{"formula": "Fe6Ga4Si3Ge5", "sg": "Amm2", "xc": "HSE06", "remark": "doubtful: it includes the strain energy of another functional's geometry", "energy of mixing ΔE_mix (reference states: Fe3Ga2Si4 and Fe3Ga2Ge4, both in space group Cmcm) [meV/atom]": 136.9}